Calculated properties

* Pd at the Σ5 symmetric tilt grain boundary on the (210) plane with [001] tilt axis in fcc Cu, substituting on the most open Cu site, one solute atom per 0.86 nm²: DFT (r2SCAN) (remark: this method missed its lab check) ΔE$_{seg}$ (bulk Cu substitutional reference, negative = exothermic segregation) -0.35 eV